Simulation summary

According to rVV10, SnClF₃ (Cmcm, orthorhombic) (external pressure of 4 GPa) has a wavenumber of the lowest-lying optical phonon at the Brillouin zone centre (negative if imaginary) of 51.42 cm-1.
At the GGA-PBEsol level, Au₅GaP (P4/mmm, tetragonal) shows a wavenumber of the lowest-lying optical phonon at the Brillouin zone centre (negative if imaginary) of 35.87 cm-1.
At the rVV10 level, C₆H₁₄Fe₂N₄O₄Se₂ (P-1, triclinic) shows a wavenumber of the lowest-lying optical phonon at the Brillouin zone centre (negative if imaginary) of 42.35 cm-1.
According to MACE-MPA-0 (machine-learned potential), Pb₇Sn₂ (P-31m, trigonal) has a wavenumber of the lowest-lying optical phonon at the Brillouin zone centre (negative if imaginary) of 25.36 cm-1.
According to PET-OMat-S (machine-learned potential), KGaBiH (P3m1, trigonal) has a wavenumber of the lowest-lying optical phonon at the Brillouin zone centre (negative if imaginary) of 79.85 cm-1.
According to SevenNet-l3i5 (machine-learned potential), Hf4Fe3Pt (Pmmm) has a wavenumber of the lowest-lying optical phonon at the Brillouin zone centre (negative if imaginary) of 46.12 cm-1.
According to HISS+SOC, GaAl3P3Sb (R3m) has a wavenumber of the lowest-lying optical phonon at the Brillouin zone centre (negative if imaginary) of 103.8 cm-1.
According to HSE06+D3, C₂H₆N₄Se₂ (P2₁/c, monoclinic) has a wavenumber of the lowest-lying optical phonon at the Brillouin zone centre (negative if imaginary) of 48.92 cm-1.
At the GGA-PBEsol level, MgTiCuGa (Pmmm, orthorhombic) shows a wavenumber of the lowest-lying optical phonon at the Brillouin zone centre (negative if imaginary) of 77.60 cm-1.
According to r²SCAN, Mg₂CuHg₃O₆ (C2/m, monoclinic) has a wavenumber of the lowest-lying optical phonon at the Brillouin zone centre (negative if imaginary) of -38.48 cm-1.
At the DFT-LDA level, Rb2InBiBr6 (Fm-3m) shows a wavenumber of the lowest-lying optical phonon at the Brillouin zone centre (negative if imaginary) of -36.58 cm-1.
According to PET-OMat-S (machine-learned potential), LaLu5Ru4Ni2 (I4/mmm) has a wavenumber of the lowest-lying optical phonon at the Brillouin zone centre (negative if imaginary) of 49.29 cm-1.
At the HSE level, Y2AuZn3 (P4mm) shows a wavenumber of the lowest-lying optical phonon at the Brillouin zone centre (negative if imaginary) of 62.69 cm-1.
According to DFT-LDA, monoclinic benzene (C₆H₆) (external pressure of 1.5 GPa) has a wavenumber of the lowest-lying optical phonon at the Brillouin zone centre (negative if imaginary) of 60.65 cm-1.
According to PET-OMat-S (machine-learned potential), Nb₃Co₄Ge₄ (Immm, orthorhombic) has a wavenumber of the lowest-lying optical phonon at the Brillouin zone centre (negative if imaginary) of 50.23 cm-1.
At the GGA-PBEsol level, NiAl₂B₂ (P4/mbm, tetragonal) shows a wavenumber of the lowest-lying optical phonon at the Brillouin zone centre (negative if imaginary) of 179.7 cm-1.
At the CHGNet 0.3.0 (machine-learned potential) level, Ca₃W₂O₇ (I4/mmm, tetragonal) shows a wavenumber of the lowest-lying optical phonon at the Brillouin zone centre (negative if imaginary) of -189.0 cm-1.
At the GGA-PBEsol level, CoPdSi₂ (Pmc2₁, orthorhombic) shows a wavenumber of the lowest-lying optical phonon at the Brillouin zone centre (negative if imaginary) of 129.9 cm-1.
According to rVV10, C₁₆H₆N₄O₄ (P2₁, monoclinic) (external pressure of 1.5 GPa) has a wavenumber of the lowest-lying optical phonon at the Brillouin zone centre (negative if imaginary) of 34.32 cm-1.
According to EAM (force field), MoNi₃ (Pm-3n, cubic) has a wavenumber of the lowest-lying optical phonon at the Brillouin zone centre (negative if imaginary) of 75.36 cm-1.
At the rVV10 level, C₁₄H₈ClNO₂ (P2₁2₁2₁, orthorhombic) (external pressure of 4.5 GPa) shows a wavenumber of the lowest-lying optical phonon at the Brillouin zone centre (negative if imaginary) of 34.55 cm-1.
According to PET-MAD-S 1.6 (machine-learned potential), TiTaRu3Al3 (Pmm2) has a wavenumber of the lowest-lying optical phonon at the Brillouin zone centre (negative if imaginary) of -36.44 cm-1.
At the GGA-PBEsol level, ordered Sn₂BTe₀.₅Se₀.₅ (P-6m2, hexagonal) shows a wavenumber of the lowest-lying optical phonon at the Brillouin zone centre (negative if imaginary) of 41.38 cm-1.
At the PET-OMat-S (machine-learned potential) level, Pt₃C (P6₃22, hexagonal) shows a wavenumber of the lowest-lying optical phonon at the Brillouin zone centre (negative if imaginary) of 74.02 cm-1.